DFT results

With MS2, we obtain for SnP2O6F2 (space group P-3) a theoretical minimum vertical band gap of 5.414 eV.
With DFT (PBEsol), we obtain for Ru2Cu4Al5In3 (space group C2) an average nearest-neighbor distance at the 10-coordinate Ru site of 2.667 Å.